{"formula": "Mo2Mn3Fe", "sg": "P63/mmc", "xc": "r2SCAN", "electric field gradient Vzz at Mo [×10²¹ V/m²]": -3.23, "EFG asymmetry parameter η at the Mo site": 0.15, "magnitude of the Mo quadrupole coupling constant [MHz]": 1.72, "highest Mo NQR frequency [MHz]": 0.512, "electric field gradient Vzz at Mn [×10²¹ V/m²]": -2.14, "EFG asymmetry parameter η at the Mn site": 0.08}
{"formula": "BaLaAu2", "sg": "P21/m", "xc": "r2SCAN", "electric field gradient Vzz at Ba [×10²¹ V/m²]": -8.74, "EFG asymmetry parameter η at the Ba site": 0.90, "magnitude of the Ba quadrupole coupling constant [MHz]": 49.9, "highest Ba NQR frequency [MHz]": 28.1, "electric field gradient Vzz at La [×10²¹ V/m²]": 5.90, "EFG asymmetry parameter η at the La site": 0.42}
{"formula": "Ni15Zn4Al", "sg": "P4/mmm", "xc": "r2SCAN", "electric field gradient Vzz at Al [×10²¹ V/m²]": -0.17, "EFG asymmetry parameter η at the Al site": 0.00, "magnitude of the Al quadrupole coupling constant [MHz]": 0.619, "highest Al NQR frequency [MHz]": 0.186}
{"formula": "TiTa2Be9", "sg": "R-3m", "xc": "r2SCAN", "electric field gradient Vzz at Ti [×10²¹ V/m²]": -2.57, "EFG asymmetry parameter η at the Ti site": 0.05, "magnitude of the Ti quadrupole coupling constant [MHz]": 15.3, "highest Ti NQR frequency [MHz]": 3.29, "electric field gradient Vzz at Ta [×10²¹ V/m²]": 15.6, "EFG asymmetry parameter η at the Ta site": 0.01}
{"formula": "Cs4AgSb2Cl12", "sg": "R-3m", "xc": "r2SCAN+rVV10", "electric field gradient Vzz at Ag [×10²¹ V/m²]": -0.25, "EFG asymmetry parameter η at the Ag site": 0.00, "electric field gradient Vzz at Sb [×10²¹ V/m²]": -3.23, "EFG asymmetry parameter η at the Sb site": 0.00, "magnitude of the Sb quadrupole coupling constant [MHz]": 42.4, "highest Sb NQR frequency [MHz]": 12.7}
{"formula": "Ca2CuIn3", "sg": "Pmm2", "xc": "r2SCAN", "electric field gradient Vzz at Cu [×10²¹ V/m²]": 5.62, "EFG asymmetry parameter η at the Cu site": 0.11, "magnitude of the Cu quadrupole coupling constant [MHz]": 29.9, "highest Cu NQR frequency [MHz]": 15.0}
{"formula": "C16H14O6Zn", "sg": "P21", "xc": "r2SCAN+rVV10", "electric field gradient Vzz at Zn [×10²¹ V/m²]": -4.18, "EFG asymmetry parameter η at the Zn site": 0.73, "magnitude of the Zn quadrupole coupling constant [MHz]": 12.3, "highest Zn NQR frequency [MHz]": 3.42}
{"formula": "Fe2RhPd3", "sg": "Cmmm", "xc": "r2SCAN", "electric field gradient Vzz at Fe [×10²¹ V/m²]": 1.96, "EFG asymmetry parameter η at the Fe site": 0.20, "electric field gradient Vzz at Rh [×10²¹ V/m²]": 1.65, "EFG asymmetry parameter η at the Rh site": 0.45}
{"formula": "Zr2FeRh", "sg": "P4/mmm", "xc": "r2SCAN", "electric field gradient Vzz at Rh [×10²¹ V/m²]": -3.15, "EFG asymmetry parameter η at the Rh site": 0.00}
{"formula": "RbCd2Cl5", "sg": "Cmcm", "xc": "r2SCAN+rVV10", "electric field gradient Vzz at Rb [×10²¹ V/m²]": -2.62, "EFG asymmetry parameter η at the Rb site": 0.27, "magnitude of the Rb quadrupole coupling constant [MHz]": 8.45, "highest Rb NQR frequency [MHz]": 4.28, "electric field gradient Vzz at Cd [×10²¹ V/m²]": 7.58, "EFG asymmetry parameter η at the Cd site": 0.36}
{"formula": "Cu2InBS4", "sg": "I-4", "xc": "r2SCAN", "electric field gradient Vzz at In [×10²¹ V/m²]": -3.82, "EFG asymmetry parameter η at the In site": 0.00, "magnitude of the In quadrupole coupling constant [MHz]": 71.3, "highest In NQR frequency [MHz]": 11.9, "electric field gradient Vzz at B [×10²¹ V/m²]": 0.01, "EFG asymmetry parameter η at the B site": 0.00}
{"formula": "La3UO6Cl3", "sg": "P63/m", "xc": "r2SCAN", "electric field gradient Vzz at O [×10²¹ V/m²]": 1.12, "EFG asymmetry parameter η at the O site": 0.04, "magnitude of the O quadrupole coupling constant [MHz]": 0.694, "highest O NQR frequency [MHz]": 0.208, "electric field gradient Vzz at Cl [×10²¹ V/m²]": -2.20, "EFG asymmetry parameter η at the Cl site": 0.68}
{"formula": "Cd2(SO4)(OH)2", "sg": "P21/c", "xc": "r2SCAN", "electric field gradient Vzz at S [×10²¹ V/m²]": -0.63, "EFG asymmetry parameter η at the S site": 0.57, "magnitude of the S quadrupole coupling constant [MHz]": 1.06, "highest S NQR frequency [MHz]": 0.556}
{"formula": "Lu3TaO7", "sg": "C2221", "xc": "r2SCAN", "electric field gradient Vzz at Ta [×10²¹ V/m²]": 29.8, "EFG asymmetry parameter η at the Ta site": 0.10, "magnitude of the Ta quadrupole coupling constant [MHz]": 2288, "highest Ta NQR frequency [MHz]": 490}
{"formula": "TmIr2", "sg": "Fd-3m", "xc": "r2SCAN", "electric field gradient Vzz at Tm [×10²¹ V/m²]": 0.00}
{"formula": "double perovskite Ba2MnReO6", "xc": "r2SCAN+U", "electric field gradient Vzz at Ba [×10²¹ V/m²]": 0.00, "electric field gradient Vzz at Mn [×10²¹ V/m²]": 0.00, "electric field gradient Vzz at Re [×10²¹ V/m²]": 0.00, "electric field gradient Vzz at O [×10²¹ V/m²]": 3.34, "EFG asymmetry parameter η at the O site": 0.00, "magnitude of the O quadrupole coupling constant [MHz]": 2.07}
{"formula": "Li2LaTcN4", "sg": "Pmn21", "xc": "r2SCAN", "electric field gradient Vzz at Li [×10²¹ V/m²]": -0.12, "EFG asymmetry parameter η at the Li site": 0.68, "magnitude of the Li quadrupole coupling constant [MHz]": 0.116, "highest Li NQR frequency [MHz]": 0.062, "electric field gradient Vzz at La [×10²¹ V/m²]": 11.5, "EFG asymmetry parameter η at the La site": 0.31}
{"formula": "MnPtS4", "sg": "C2/m", "xc": "r2SCAN+rVV10", "electric field gradient Vzz at Mn [×10²¹ V/m²]": 1.20, "EFG asymmetry parameter η at the Mn site": 0.26, "magnitude of the Mn quadrupole coupling constant [MHz]": 9.60, "highest Mn NQR frequency [MHz]": 2.84}
{"formula": "FePtO4", "sg": "Cmmm", "xc": "r2SCAN+U", "electric field gradient Vzz at Fe [×10²¹ V/m²]": -2.59, "EFG asymmetry parameter η at the Fe site": 0.44}
{"formula": "NaCo(SO4)F·2H2O", "sg": "P21/m", "xc": "r2SCAN+U", "electric field gradient Vzz at Na [×10²¹ V/m²]": -1.09, "EFG asymmetry parameter η at the Na site": 0.24, "magnitude of the Na quadrupole coupling constant [MHz]": 2.73, "highest Na NQR frequency [MHz]": 1.38, "electric field gradient Vzz at Co [×10²¹ V/m²]": 10.1, "EFG asymmetry parameter η at the Co site": 0.34}
{"formula": "AgCu2CoF8", "sg": "C2", "xc": "r2SCAN+U+rVV10", "electric field gradient Vzz at Ag [×10²¹ V/m²]": 18.9, "EFG asymmetry parameter η at the Ag site": 0.29, "electric field gradient Vzz at Co [×10²¹ V/m²]": -9.16, "EFG asymmetry parameter η at the Co site": 0.09, "magnitude of the Co quadrupole coupling constant [MHz]": 93.0, "highest Co NQR frequency [MHz]": 19.9}
{"formula": "Nb5Pd4Si4", "sg": "I4/m", "xc": "r2SCAN", "electric field gradient Vzz at Pd [×10²¹ V/m²]": -2.69, "EFG asymmetry parameter η at the Pd site": 0.03, "magnitude of the Pd quadrupole coupling constant [MHz]": 42.9, "highest Pd NQR frequency [MHz]": 12.9, "electric field gradient Vzz at Si [×10²¹ V/m²]": 0.55, "EFG asymmetry parameter η at the Si site": 0.31}
{"formula": "LaScZn2Ga2", "sg": "P-3m1", "xc": "r2SCAN", "electric field gradient Vzz at La [×10²¹ V/m²]": -5.93, "EFG asymmetry parameter η at the La site": 0.00, "magnitude of the La quadrupole coupling constant [MHz]": 29.6, "highest La NQR frequency [MHz]": 6.33, "electric field gradient Vzz at Sc [×10²¹ V/m²]": -0.96, "EFG asymmetry parameter η at the Sc site": 0.00}
{"formula": "Li4Y3US8", "sg": "R-3m", "xc": "r2SCAN", "electric field gradient Vzz at Y [×10²¹ V/m²]": 1.18, "EFG asymmetry parameter η at the Y site": 0.09}
{"formula": "AgPt2S3", "sg": "P-3m1", "xc": "r2SCAN", "electric field gradient Vzz at Ag [×10²¹ V/m²]": -2.40, "EFG asymmetry parameter η at the Ag site": 0.00, "electric field gradient Vzz at S [×10²¹ V/m²]": -6.27, "EFG asymmetry parameter η at the S site": 0.64, "magnitude of the S quadrupole coupling constant [MHz]": 10.5, "highest S NQR frequency [MHz]": 5.62}
{"formula": "Ti5NbIn6", "sg": "Immm", "xc": "r2SCAN", "electric field gradient Vzz at Nb [×10²¹ V/m²]": 3.28, "EFG asymmetry parameter η at the Nb site": 0.04, "magnitude of the Nb quadrupole coupling constant [MHz]": 25.4, "highest Nb NQR frequency [MHz]": 4.23}
{"formula": "MgScInTe3", "sg": "Cmcm", "xc": "r2SCAN+rVV10", "electric field gradient Vzz at Mg [×10²¹ V/m²]": -0.87, "EFG asymmetry parameter η at the Mg site": 0.39, "magnitude of the Mg quadrupole coupling constant [MHz]": 4.17, "highest Mg NQR frequency [MHz]": 1.22, "electric field gradient Vzz at Sc [×10²¹ V/m²]": 2.02, "EFG asymmetry parameter η at the Sc site": 0.07}
{"formula": "WIr", "sg": "P4/mmm", "xc": "r2SCAN", "electric field gradient Vzz at W [×10²¹ V/m²]": 6.03, "EFG asymmetry parameter η at the W site": 0.00}
{"formula": "CoRhPt2", "sg": "Cmmm", "xc": "r2SCAN", "electric field gradient Vzz at Co [×10²¹ V/m²]": -2.17, "EFG asymmetry parameter η at the Co site": 0.92, "magnitude of the Co quadrupole coupling constant [MHz]": 22.0, "highest Co NQR frequency [MHz]": 4.29, "electric field gradient Vzz at Rh [×10²¹ V/m²]": 1.76, "EFG asymmetry parameter η at the Rh site": 0.77}
{"formula": "NiPdSi2", "sg": "P21/m", "xc": "r2SCAN", "electric field gradient Vzz at Ni [×10²¹ V/m²]": -2.24, "EFG asymmetry parameter η at the Ni site": 0.35, "magnitude of the Ni quadrupole coupling constant [MHz]": 8.76, "highest Ni NQR frequency [MHz]": 4.47, "electric field gradient Vzz at Pd [×10²¹ V/m²]": 4.13, "EFG asymmetry parameter η at the Pd site": 0.41}
{"formula": "monoclinic K2TeBr6", "xc": "r2SCAN+rVV10", "electric field gradient Vzz at K [×10²¹ V/m²]": -0.47, "EFG asymmetry parameter η at the K site": 0.75, "magnitude of the K quadrupole coupling constant [MHz]": 0.679, "highest K NQR frequency [MHz]": 0.370, "electric field gradient Vzz at Te [×10²¹ V/m²]": -1.33, "EFG asymmetry parameter η at the Te site": 0.65}
{"formula": "Y3ZrAl8", "sg": "P3m1", "xc": "r2SCAN", "electric field gradient Vzz at Zr [×10²¹ V/m²]": -0.91, "EFG asymmetry parameter η at the Zr site": 0.00, "magnitude of the Zr quadrupole coupling constant [MHz]": 3.88, "highest Zr NQR frequency [MHz]": 1.16}